Computed values

TiVN2 in C2/m, monoclinic
functional: PBEsol+DMFT
largest lasting moment of a d shell in the paramagnet: 0.714 μB
largest instantaneous moment of a d shell: 1.921 μB
mass enhancement of the quasiparticles: 1.788

Mg3NbSbO8 in R3m, rhombohedral
functional: RPA@r2SCAN
energy of mixing from Mg3Sb2O8 and Mg3Nb2O8 in the R-3m structure: -0.105 meV/atom

Ti3N in P6322, hexagonal
functional: DFT-r2SCAN
density of states within about 0.2 eV of the Fermi level: 0.472 states/eV per atom

Cs2KSc3Te6 in C2/m
functional: DFT-PBEsol
bulk modulus: 32 GPa

Y3Au2In in P4/mmm
functional: DFT-r2SCAN
energy of formation: -0.84 eV per atom

MgAlIn2 in I-4m2, tetragonal
functional: MACE-MPA-0 (machine-learned potential)
volume: 22.9 Å³ per atom

Ru3Ni2Al5 in P2/m, monoclinic
functional: MACE-MPA-0 (machine-learned potential)
volume: 13.0 Å³ per atom

Na2MgSnBr6 in R3
functional: DFT-PBEsol
remark: without LO-TO splitting
top optical phonon: 212 cm⁻¹

RbKAgRhH6 in P3m1, trigonal
functional: DFT-PBEsol
elastic constant C11: 32.58 GPa
elastic constant C12: 13.61 GPa
elastic constant C13: 1.15 GPa
elastic constant C33: 138.3 GPa
elastic constant C44: -2.34 GPa

NaGeSb in R3m, rhombohedral
functional: DFT-HSE06
calculated band gap: 0.33 eV

SnSi5C6 in C222, orthorhombic
functional: GFN1-xTB (tight binding)
lowest optical phonon at the zone centre (negative if imaginary): 165.1 cm⁻¹

Sr2Cu3AgTe4 in C222, orthorhombic
functional: optPBE-vdW
remark: doubtful: the cell and its end members may not have kept one structure
energy of mixing from SrAg2Te2 and SrCu2Te2 in the I4/mmm structure: 15.92 meV/atom

BAl6P6As in R3m, rhombohedral
functional: DFT (LDA)
calculated band gap: 0.70 eV

NiC2N2S2 in C2/m, monoclinic
functional: r2SCAN+rVV10
net moment: 0.29 μB per atom

Tl2TiBr6 in C2/m, monoclinic
functional: DFT-r2SCAN
volume: 31.2 Å³ per atom

ordered Hg0.5Zn0.5Se in Pmc21, orthorhombic
functional: DFT-PBEsol
bulk modulus: 57 GPa

KRbNa2S2 in P4mm
functional: PET-OMAD-S+D3(BJ) (machine-learned potential)
lowest optical phonon at the zone centre (negative if imaginary): 83.72 cm⁻¹

Cu4BP in P4/mmm
functional: DFT-r2SCAN
density of states within about 0.2 eV of the Fermi level: 0.392 states/eV per atom
Drude plasma energy (mean over directions): 7.690 eV
Drude plasma energy (in the basal plane): 7.846 eV
Drude plasma energy (along c): 7.367 eV
resistivity times mean free path, ρλ (mean over directions): 7.001 10⁻¹⁶ Ω m²
resistivity times mean free path, ρλ (in the basal plane): 6.611 10⁻¹⁶ Ω m²

Cs3Rb2AuSb2 in R-3m, rhombohedral
functional: GW (G0W0@PBEsol)
calculated band gap: 1.66 eV

AgAlSeTe in I212121
functional: DFT-r2SCAN
energy of formation: -0.58 eV per atom

Eu2FeH6 in Fm-3m, cubic, +1% biaxial strain parallel to (001), zero out-of-plane strain
functional: DFT-r2SCAN
net moment: 1.56 μB per atom

ordered Ba0.5Sr0.5AuP in P-3m1, trigonal
functional: DFT-HSE06
shear modulus (Hill average): 40.09 GPa
Young's modulus (Hill average): 99.82 GPa
elastic constant C11: 144.4 GPa
elastic constant C12: 44.69 GPa
elastic constant C13: 33.72 GPa
elastic constant C33: 91.35 GPa

CdZn2Se3 in Imm2, at 1 GPa
functional: DFT-r2SCAN
volume: 24.2 Å³ per atom

Ti4PtS5Se5 in P3m1, trigonal
functional: rVV10
lowest optical phonon at the zone centre (negative if imaginary): 16.03 cm⁻¹